We ran r2SCAN+U on cesium calcium nickel fluoride (Cs5CaNi4F15) in P63/mmc, no. 194 and found that its magnetic moment per atom is 0.32 μB/atom.

When the Ti-Ta-Nb compound Ti2Ta5Nb in I4/mmm, no. 139 is calculated with r²SCAN, the enthalpy of formation is 0.05 eV/atom.

When the In-Ga compound In2Ga3 in R-3m, no. 166 is calculated with r²SCAN, the imaginary part of the dielectric constant due to interband transitions at 3 eV is 8.2 and the imaginary part of the dielectric constant due to interband transitions at 5 eV is 1.3.

When Cd2AsCl2 in P21/c is calculated with r2SCAN+rVV10, the energy offset between the first and second valence bands is 0.78 eV.

When the Ca-Mg-In compound CaMg3In2 in C2/m, no. 12 is calculated with r²SCAN, the shortest Mg–In distance is 2.87 Å, the nearest-neighbour Mg–Mg distance is 2.88 Å and the shortest Ca–In distance is 3.33 Å.

When Ba2LaFe3O9 in P-3m1 is calculated with r2SCAN+U, the m_h (∥ ab) is 2.3 m_0 and the hole effective mass along c is 3.2 m_0.

When FrGaP in Immm is calculated with r2SCAN+rVV10, the principal component of the electric field gradient at the phosphorus site is -3.20 ×10²¹ V/m² and the P quadrupolar asymmetry parameter η_Q is 0.54.

We ran r2SCAN+U on bismuth chromium titanium oxide (BiCrTiO6) in P42nm, no. 102 and found that its mean Bader effective charge Q_B of Bi is 2.64 e, its mean Bader effective charge Q_B of Cr is 1.95 e, its mean Bader effective charge Q_B of Ti is 2.43 e and its mean Bader effective charge Q_B of O is -1.17 e.

When francium scandium bromide (Fr2ScBr5) in P4/mmm, no. 123 is calculated with r2SCAN+rVV10 shifted to the HSE06 gap, the static index of refraction (electronic only) is 1.77, the clamped-ion dielectric permittivity ε(∞) is 3.13, the index of refraction at 589 nm is 1.81, the birefringence Δn at long wavelengths is 0.006, the birefringence at 589 nm is 0.008 and the Abbe number is 25.

When CaRh2SiP in I4mm, no. 107 is calculated with r²SCAN, the elastic stiffness C11 is 233 GPa, the elastic stiffness C12 is 94.3 GPa, the elastic stiffness C13 is 91.9 GPa, the elastic stiffness C33 is 206 GPa, the elastic stiffness C44 is 83.3 GPa and the elastic stiffness C66 is 115 GPa.

When silver aluminum fluoride (Ag2AlF5) in Immm, no. 71 is calculated with r²SCAN, the average electron effective mass is 0.58 m_0.

When the 193Ir Mössbauer resonance in Sc-Co-Ir compound Sc2Co3Ir in R-3m, no. 166 is calculated with r²SCAN, the chemical isomer shift of Ir relative to iridium metal is 1.68 mm/s.

When La4P2Br3 in P-3m1, no. 164 is calculated with r2SCAN+rVV10, the shortest La–P distance is 2.90 Å and the shortest La–Br distance is 3.09 Å.

When YCo4Zn8 in I4/mmm is calculated with r²SCAN, the Fermi-level density of states is 0.39 per eV per atom.

We ran r²SCAN on YbCmV2O8 in I-4m2, no. 119 and found that its convex hull distance ΔE_hull is 7 meV/atom, its cohesive energy (E_coh) is 6.27 eV/atom, its ρ is 6.64 g/cm^3, its M_tot is 6 μB per formula unit and its ΔE_f with SOC is -3.117 eV/atom.

When lithium copper mercury bromide (LiCuHg2Br6) in P1, no. 1 is calculated with r2SCAN+rVV10, the mean Bader effective charge Q_B of Li is 0.91 e, the mean Bader effective charge Q_B of Cu is 0.59 e, the mean Bader effective charge Q_B of Hg is 0.71 e and the mean Bader effective charge Q_B of Br is -0.49 e.